Calculated properties

Q: What does DFT-PBEsol give for Na2CdSnSe4 (I-4)?
A: The E_f is -0.70 eV atom⁻¹.

Task: estimate the r²SCAN+D3(BJ)-ATM result for In2Ti6N (P-3m1).
Answer: volume 16.0 A^3/atom

Q: What does r²SCAN+rVV10 give for CoRuLaB2 (I-4m2)?
A: The theoretical bandgap energy is 0.00 eV.

Q: What does DFT-r2SCAN give for BeMg3Te3S (Cm)?
A: The electron band mass is 0.43 m_e.

Task: estimate the DFT-PBEsol result for RuMo (Pmma) (remark: doubtful).
Answer: Fermi velocity averaged over the Fermi surface 3.600 10⁵ m/s

Task: estimate the DFT-r2SCAN result for Ni2AuSn2 (P3m1) (at 3 GPa).
Answer: unit-cell parameter a 4.256 angstrom, c 5.273 angstrom, ρ_calc 11.07 g/cm^3, ⟨dNN⟩ 2.561 angstrom, minimum first-shell coordination distance d_min of Ni 2.484 angstrom and longest Ni–neighbour distance in the first coordination sphere 2.802 angstrom

Q: What does DD-RSH-CAM+SOC give for BeCs4Sb2 (R-3m)?
A: The theoretical direct gap Eg,dir is 2.221 eV.

Q: What does DFT-r2SCAN give for HfZrO4 (Cmmm) (at 6 GPa)?
A: The unit-cell parameter a is 6.773 angstrom, the lattice constant b is 6.787 angstrom, the c is 3.216 angstrom, the ρ_calc is 7.497 g/cm^3, the ⟨dNN⟩ is 2.066 angstrom and the minimum first-shell coordination distance d_min of Hf is 2.054 angstrom.

Q: What does DFT-PBEsol give for Ag2ZnSiS2Te2 (Fmm2)?
A: The transverse acoustic velocity vT in polycrystalline form is 1.783 km/s and the Debye temperature (elastic) is 206.3 K.

Q: What does DFT-r2SCAN give for RuFe2LaSr2O9 (P-3m1)?
A: The net magnetization is 0.75 Bohr magnetons per atom.

Q: What does DFT-PBEsol give for Si7C (Pmm2) (-2.4% uniaxial strain along [010])?
A: The softest optical mode frequency at q = 0 (negative if unstable) is 116.6 1/cm.

Task: estimate the DFT (LDA) result for Nb2N2SO (P-1).
Answer: E_mix (ref. NbNO and NbNS, both P21/c) 64.60 meV atom⁻¹